DFT results

(001) Sb1 Ta1 Ti1 surface (I4/mmm), 7.1 Å thin film by r2SCAN+SOC → surface energy 0.80 J/m²